{"compound": "(100)-oriented WP₂ surface", "space_group": "C2/m, #12", "system": "11.1-Å-thick slab", "method": "PBEsol", "work function φ [eV]": 4.7}
{"compound": "(101̄0)-oriented Y₆Ga₂Al surface", "space_group": "P6̄2m, #189", "system": "13.5-Å-thick slab", "method": "BEEF-vdW", "work function φ [eV]": 3.0}
{"compound": "NbIr", "system": "(101) film, ≈9 Å thick, Nb → V substitution at the outermost Nb sites", "method": "PBEsol+SOC", "work function φ [eV]": 4.7}
{"compound": "(110)-oriented Y₂NiIn surface", "space_group": "P4/mmm, #123", "system": "4.8-Å-thick slab", "method": "PBEsol", "work function φ [eV]": 3.2}
{"compound": "(100)-oriented RuRh₃ surface", "space_group": "I4/mmm, #139", "system": "5.7-Å-thick slab", "method": "HSE06", "work function φ [eV]": 4.9}
{"compound": "(010)-oriented NbTi₅C₆ surface", "space_group": "C2/m, #12", "system": "9.2-Å-thick slab", "method": "v2-sregTM", "work function φ [eV]": 3.8}
{"compound": "(110)-oriented Sc₅S₂ surface", "space_group": "C2/c, #15", "system": "11.0-Å-thick slab", "method": "r2SCAN", "work function φ [eV]": 3.2}
{"compound": "(100)-oriented SrIrGe₃ surface", "space_group": "I4mm, #107", "system": "6.7-Å-thick slab", "method": "HSE06", "work function φ [eV]": 3.9}
{"compound": "ScPt2In", "system": "(110) film, about 7 Å thick, with Al for the outermost In", "method": "r2SCAN", "remark": "doubtful", "work function φ [eV]": 4.3}
{"compound": "(112̄0)-oriented TiNbMo₂N₄ surface", "space_group": "P6̄m2, #187", "system": "5.7-Å-thick slab", "method": "PBEsol", "work function φ [eV]": 3.7}
{"compound": "(112̄0)-oriented SrNiAl₂ surface", "space_group": "R3m, #160", "system": "8.4-Å-thick slab", "method": "vdW-DF3-opt1", "work function φ [eV]": 3.6}
{"compound": "(100)-oriented Ti₂Ag surface", "space_group": "I4/mmm, #139", "system": "5.8-Å-thick slab", "method": "HSE06", "work function φ [eV]": 3.5}
{"compound": "Co2Al3", "space_group": "I4/mmm", "system": "(101) surface, 8.6 Å film", "method": "LDA", "work function φ [eV]": 4.2}
{"compound": "(112̄0)-oriented VWAl surface", "space_group": "P3m1, #156", "system": "6.5-Å-thick slab", "method": "PBEsol", "work function φ [eV]": 4.7}
{"compound": "(100)-oriented PtGaSi surface", "space_group": "P4/nmm, #129", "system": "10.3-Å-thick slab", "method": "LDA", "work function φ [eV]": 4.9}
{"compound": "Ti3FeRh2", "space_group": "P4/mmm", "system": "(101) surface, 8.4 Å film", "method": "HSE06", "work function φ [eV]": 3.5}
{"compound": "Au2CuZn4", "space_group": "R-3m", "system": "(0001) surface, 20.4 Å film", "method": "HSE06", "remark": "doubtful", "work function φ [eV]": 4.1}
{"compound": "(100)-oriented β-TiCu₃ surface", "system": "4.3-Å-thick slab", "method": "HSE06", "work function φ [eV]": 4.1}
{"compound": "Ta4Ir", "space_group": "I4/m", "system": "(100) surface, 3.6 Å film", "method": "PBEsol", "work function φ [eV]": 3.9}
{"compound": "ZrNbSb", "space_group": "Pnma", "system": "(100) surface, 14.7 Å film", "method": "LDA", "work function φ [eV]": 3.3}
{"compound": "Au₂InSn", "system": "(11-20) film, ~8 Å thick, indexed on the ordered crystal's axes", "method": "LDA", "work function φ [eV]": 4.5}
{"compound": "(101)-oriented Co₄PdAl₅ surface", "space_group": "P4/mmm, #123", "system": "5.5-Å-thick slab", "method": "PBEsol", "remark": "doubtful: the differences between the cells may be largely numerical noise or rounding", "work function φ [eV]": 4.2}
{"compound": "W₂RuNi", "system": "(100) film, t_film ≈ 8 Å, surface ∥ parent {110}_tet", "method": "vdW-DF-cx", "work function φ [eV]": 4.3}
{"compound": "(112̄0)-oriented YSc₂N surface", "space_group": "R3̄m, #166", "system": "6.5-Å-thick slab", "method": "HSE06", "work function φ [eV]": 3.1}
{"compound": "PtZnIn", "space_group": "F-43m", "system": "(110) surface, 8.7 Å film", "method": "PBEsol", "work function φ [eV]": 4.4}
{"compound": "(001)-oriented CoNiInSb surface", "space_group": "P2₁, #4", "system": "15.3-Å-thick slab", "method": "vdW-DF2", "work function φ [eV]": 4.4}
{"compound": "(100)-oriented BaPd₂P₄ surface", "space_group": "I4/mmm, #139", "system": "10.2-Å-thick slab", "method": "HSE06", "work function φ [eV]": 4.3}
{"compound": "RaCrS2", "system": "(001) film, about 9 Å thick (on the ordered crystal's own axes), with O for the outermost S", "method": "HSE06", "work function φ [eV]": 1.4}
{"compound": "Pd2Au8Ag", "space_group": "C2/m", "system": "(110) surface, 7.8 Å film", "method": "optB88-vdW", "work function φ [eV]": 5.0}
{"compound": "Ni5CuAl4", "space_group": "P4/mmm", "system": "(101) surface, 11.3 Å film", "method": "HSE06", "work function φ [eV]": 4.2}
{"compound": "MoVS₄", "system": "neutral missing S atom (Va_{S}) (next to 1 Mo and 2 V) in a sheet, calculated in a cell of 36 atoms", "method": "PBEsol", "work function φ [eV]": 5.7}
{"compound": "(101)-oriented MgLa₂Co₂ surface", "space_group": "P4/mbm, #127", "system": "8.7-Å-thick slab", "method": "HSE06", "work function φ [eV]": 2.4}